Computed values

Formula; Space group; System; Functional; Computed band gap [eV]
CsPbAs; R3m; -; r2SCAN; 0.64
orthorhombic SnAlPd2; Pmc21, No. 26; superlattice with a 1 + 1 repeat; PBEsol; 0.00